Simulation summary

Calculations on rhenium dioxide trifluoride in Cmce with r²SCAN+rVV10 yield a calculated density of 5.07 g cm⁻³, a decomposition energy (negative if stable) of 18 meV/atom and a cohesive energy of 4.87 eV/atom.

Calculations on the zinc vanadium oxide ZnV3O8 in Iba2 with r²SCAN+U (remark: the magnetic order is undecided) yield a net magnetization of 0.08 Bohr magnetons per atom.

With r²SCAN+rVV10, we obtain for the (121) facet of yttrium rhodium oxide YRhO3 in Pnma a valence band maximum below the vacuum level of 5.14 eV.

With r2SCAN, we obtain for the (11-22) facet of Th5Pb4 intermetallic in P63/mcm (remark: on (11−22), with the saddle 0.40 eV below the gas) a NH3 dissociation barrier starting from the gas-phase molecule at the r2SCAN level of 0.00 eV.

With r2SCAN, we obtain for Na2PtH2F8 in C2/m a formation energy of -2.11 eV/atom.

Calculations on GaAsSe in Pbam with HSE06 yield a calculated smallest direct gap of 1.96 eV.

With DD-r²SCANH with spin-orbit coupling, we obtain for Y2P4O13 in C2/c a calculated band gap of 9.64 eV.

Calculations on the (0001) surface of Ti6ZnSn in P-6m2 with PBEsol yield a surface energy σ of 1.89 J m⁻².

With r2SCAN, we obtain for the (10-10) facet of Hf3OsCu2 intermetallic in P-3m1 a work function of 3.63 eV.

With BEEF-vdW, on RPBE's structures, we obtain for the T2-phase Ta5GeB2 (001) surface a H adsorption energy (BEEF-vdW) of -1.10 eV.

With PBEsol, we obtain for TaCo3Ga2 intermetallic in P-3m1 a calculated density of 11.16 g cm⁻³, a decomposition energy (negative if stable) of 18 meV/atom and an electronic DOS g(EF) of 0.26 per eV per atom.

Calculations on MgCoSi2 in Cmcm with r2SCAN yield an elongation of the crystal's equilibrium form of 1.02, an equilibrium morphology flatness of 1.07, a percentage of total facet area from the dominant form in the equilibrium morphology of 19 %, a weighted surface energy of the Wulff shape of 1.442 J m⁻², an energy of formation of a 5 nm nanocrystal of -0.139 eV/atom and a sphericity Ψ of the equilibrium particle shape of 0.96.